Compound, System, Functional, Remark, Thermochemical threshold at 0 K [eV]
reaction GeF2(OH)2(g) + e⁻ → GeF2(OH)(g) + OH⁻(g), -, B2GP-PLYP-D3(BJ)//ωB97X-D3(BJ), not checked against measurements, 2.71
dissociative electron capture by Sn(CF3) in the gas phase to form Sn⁻ and CF3, -, ωB97M-V//ωB97X-D3(BJ), not checked against measurements, 1.25
gas-phase dissociative electron attachment e⁻ + Ru(CO)3(tBu-dad) → Ru(CO)3⁻ + tBu-dad, "tBu-dad: 1,4-di-tert-butyl-1,4-diazabutadiene", PBE0-D3(BJ)//ωB97X-D3(BJ), not checked against measurements, 0.93
gas-phase dissociative ionization e⁻ + TeCl(OMe) → Te(OMe)⁺ + Cl + 2 e⁻, -, CCSD(T)//ωB97X-D3(BJ), not checked against measurements, 11.03
gas-phase dissociative electron attachment e⁻ + PhNMe2 → C7H8N⁻ (SMILES C[N]c1ccccc1) + CH3, "parent molecule: N,N-dimethylaniline", r²SCAN-D4//ωB97X-D3(BJ), not checked against measurements, 1.15
the gas-phase dissociative ionization e⁻ + IrCp(CO)(PMe3) → IrCp(PMe3) + CO⁺ + 2 e⁻, -, PBE0-D3(BJ)//ωB97X-D3(BJ), not checked against measurements, 17.29
reaction AsH2(OH)(g) + e⁻ → AsH2(g) + OH⁻(g), -, B2GP-PLYP-D3(BJ)//ωB97X-D3(BJ), not checked against measurements, 1.49
formation of the SiH3⁺/Ir(CO)2⁻ ion pair in electron collisions with free Ir(SiH3)(CO)2 molecules, -, PBE0-D3(BJ)//ωB97X-D3(BJ), not checked against measurements, 8.99
gas-phase dissociative electron attachment e⁻ + SiCl3(NMe2) → SiCl2(NMe2)⁻ + Cl, -, r²SCAN-D4//ωB97X-D3(BJ), not checked against measurements, 2.53
the gas-phase dissociative ionization e⁻ + NCl3 → NCl2⁺ + Cl + 2 e⁻, -, PBE0-D3(BJ)//ωB97X-D3(BJ), not checked against measurements, 11.46
gas-phase dissociative electron attachment e⁻ + PhSH → Ph⁻ + SH, parent molecule: benzenethiol, r²SCAN-D4//ωB97X-D3(BJ), not checked against measurements, 2.67
gas-phase ion-pair dissociation e⁻ + GaOF → GaO⁺ + F⁻ + e⁻, -, CCSD(T)//ωB97X-D3(BJ), not checked against measurements, 11.45
gas-phase ion-pair formation e⁻ + GeMe3(NC4H8) → GeMe2(NC4H8)⁺ + CH3⁻ + e⁻, ligand: pyrrolidino, ωB97M-V//ωB97X-D3(BJ), not checked against measurements, 8.82
gas-phase dissociative ionization e⁻ + InMeI → InI⁺ + CH3 + 2 e⁻, -, PBE0-D3(BJ)//ωB97X-D3(BJ), not checked against measurements, 9.40
gas-phase ion-pair dissociation e⁻ + RuO2I2 → RuOI2⁺ + O⁻ + e⁻, -, r²SCAN-D4//ωB97X-D3(BJ), not checked against measurements, 11.58
gas-phase ion-pair formation e⁻ + MnMe(CO)2 → Mn(CO)2⁺ + CH3⁻ + e⁻, -, PBE0-D3(BJ)//ωB97X-D3(BJ), not checked against measurements, 8.77